r²SCAN run on Sc2RhPdAl4 [#38] finished: computed bandgap energy = 0.00 eV
r²SCAN run on Ca7Ni4Sn13 [#83] finished: formation energy from the elements = -0.52 eV/atom
r2SCAN+rVV10 run on AuSnSe4 [#12] finished: number of 5d electrons per gold atom in filled states = 9.3, Au 5d-band center vs. EF (occupied states) = -4.96 eV, number of 5s electrons per tin atom in filled states = 1.3, Sn 5s-band center vs. EF (occupied states) = -8.16 eV, number of 5p electrons per tin atom in filled states = 2.1, number of 4p electrons per selenium atom in filled states = 4.4
r2SCAN shifted to the HSE06 gap run on Ag2In2SnS6 [C2/m] finished: principal refractive index at 589 nm (axis inclined 37° to c) = 3.05, index of refraction along b at a wavelength of 589 nm = 3.10, n(589 nm) at 51° from the a axis = 3.30
r²SCAN run on LaRhCuGaSn [#129] finished: reflectivity at 450 nm = 45 %, reflectivity at 550 nm = 54 %, reflectivity at 633 nm = 56 %, reflectivity at 650 nm = 55 %
r²SCAN run on LaNi8P2 [C2/m] finished: ε2 at 0.5 eV excluding the intraband (Drude) term = 82, ε2 at 0.75 eV excluding the intraband (Drude) term = 56, ε2 at 1 eV excluding the intraband (Drude) term = 44, ε2 at 1.25 eV excluding the intraband (Drude) term = 35, ε2 at 1.5 eV excluding the intraband (Drude) term = 28, ε2 at 2 eV excluding the intraband (Drude) term = 19
r²SCAN run on Zr3Ir2CuZnGa2 [#38] finished: DOS at EF with SOC = 0.45 per eV per atom
r²SCAN run on Hf6BSb2 [#189] finished: computed bandgap energy = 0.00 eV
r²SCAN run on TiNiAg [#107] finished: absorption cross section per unit volume of a small sphere in water from 400 to 700 nm = 9.4 μm²/μm³, absorption cross section per unit volume of a small sphere in water from 700 to 1350 nm = 4.7 μm²/μm³
r²SCAN run on LaRh2GaGe [I4mm] finished: reflectance dip wavelength = 560 nm, reflectivity at the dip wavelength = 43 %
r²SCAN run on CaPdZn4 [F-43m] finished: free-carrier plasma frequency = 1.63 eV, RMS Fermi velocity = 5.40 ×10⁵ m/s, electrical resistivity times electron MFP = 107 ×10⁻¹⁶ Ω m²
r²SCAN run on KLiCdO2 [C2/m] finished: average Bader charge of K = 0.81 e, average Bader charge of Li = 0.88 e, average Bader charge of Cd = 1.06 e, average Bader charge of O = -1.37 e
r2SCAN+rVV10 shifted to the HSE06 gap run on ZnPt(NH3)4(C2O4)2·4H2O [Immm] finished: n(0) = 1.59, ε_inf = 2.54, optical constant n at 589 nm = 1.61, long-wavelength birefringence = 0.165, refractive-index anisotropy at 589 nm = 0.176, Abbe number = 51
HSE06 run on KPbPu2Br8 [#10] finished: computed minimum direct energy gap = 0.11 eV
r²SCAN run on IrAsP [P21] finished: electron DOS effective mass = 1.0 mₑ, NC (300 K) = 2.6e+19 per cm³, splitting between the lowest and second-lowest conduction bands = 0.92 eV, hole effective mass mp* = 0.37 mₑ, mdh* = 1.2 mₑ, effective density of states in the valence band at 300 K = 3.3e+19 per cm³
r²SCAN run on Mg2IrZn [#59] finished: ε2 at 0.5 eV excluding the intraband (Drude) term = 42, ε2 at 0.75 eV excluding the intraband (Drude) term = 50, ε2 at 1 eV excluding the intraband (Drude) term = 35, ε2 at 1.25 eV excluding the intraband (Drude) term = 28, ε2 at 1.5 eV excluding the intraband (Drude) term = 26, ε2 at 2 eV excluding the intraband (Drude) term = 20